DFT results

SiC (space group P63mc), polytype 6H, tensile axis [10-10], other σ_ij = 0 | DFT (r2SCAN) | initial modulus of elasticity: 499 GPa
MoSi2 (space group P6222), C40-type, [0001] tensile loading, transverse and shear stresses relaxed | DFT (r2SCAN) (remark: treated as a metal, though r2SCAN gives it a small gap) | initial modulus of elasticity: 384 GPa
Ge (space group P63/mmc), hexagonal-diamond structure, in tension along [10-10], other stresses relaxed | DFT (r2SCAN) | initial modulus of elasticity: 140 GPa
NiSi2 (space group Fm-3m), fluorite-type structure, in tension along [110], other stresses relaxed | DFT (r2SCAN) | initial modulus of elasticity: 174 GPa